formula & system & functional & quadrupole coupling eQVzz/h of ¹¹B [MHz] & field-gradient asymmetry η & net spin on the atom (in its Voronoi cell) [electrons] & net s spin on the atom (in its PAW sphere) [electrons] & net p spin on the atom (in its PAW sphere) [electrons] \\
\hline
zinc-blende BN & C$_\text{N}$-V$_\text{N}$ associate, charge -1, spin 1/2, about Cs symmetry, nucleus: B with 2 N at 1.53 to 1.54 Å and 1 C at 1.56 Å, 2.53 Å from the atom with the most spin & HSE06 & 2.45 & 0.83 & 0.126 & 0.015 & 0.052 \\